CaSrF₄ (space group I4₁/amd, #141)
functional: r²SCANh
computed Eg (direct): 8.790 eV

B₆N₅P (space group Pmm2, #25)
functional: SevenNet-0 (machine-learned potential)
E_form: -0.8 eV per atom

AgCu2In (space group Ama2)
functional: r2SCAN
electron-phonon coupling constant λ: 0.371
electron mean free path λ (300 K): 13.53 nm

LuYLaF₃Br₆ (space group Cm, #8)
functional: r²SCAN+D3(BJ)-ATM
static k value: 7

WMoNb₈ (space group P-1, #2)
functional: r2SCAN
speed of sound (longitudinal, polycrystalline): 4.984 km s⁻¹
transverse acoustic velocity vT in polycrystalline form: 1.934 km s⁻¹
Debye temperature from elastic constants: 251.5 K

Mg₃CdTe₄ (space group R3m, #160)
functional: AM05
V/N: 34 Å³/atom

AgPtIn₂ (space group P4/mmm, #123)
functional: PBEsol
crystal density: 11.98 g/cm3
average nearest-neighbor distance: 2.869 Å
lattice parameter a: 3.418 Å
cell parameter along the c axis: 6.315 Å
average of the 14 shortest interatomic distances from the In site: 3.078 Å

MoTaS₃Te (space group P3m1, #156), ε_biax = +2% in the (0001) plane
functional: r²SCAN+D3(BJ)
remark: doubtful: two programs disagree under rVV10
magnetization M: 0.1 μB/atom

SnPt₂Zr₂Si (space group R3m, #160)
functional: PBEsol
Debye temperature from elastic constants: 320.1 K

GeSi₃C₄ (space group P-4m2, #115), under uniaxial strain of -1.5% in the [001] direction
functional: LDA+SOC
computed Eg (direct): 1.389 eV

PtZrSSe₃ (space group Pm, #6)
functional: rVV10
V/N: 23 Å³/atom

Al₃GaSb₃As (space group Pmm2, #25)
functional: LAK
V/N: 29 Å³/atom